NdPt2SiGe (I4mm, no. 107), [001]–[100] shear strain: +1.2% by MS0 -> net moment 0.7 μB/atom
Mn3FeZn2Al2 (Fmmm) by HSE06 -> net moment 1.8 μB/atom
Ni5Cu (P-6m2), +1.5% biaxial strain in the (0001) plane, other dimensions held by HSE06 -> net moment 0.7 μB/atom
CsPuCO5 (P6_3/mmc, no. 194) by HSE06 -> net moment 0.4 μB/atom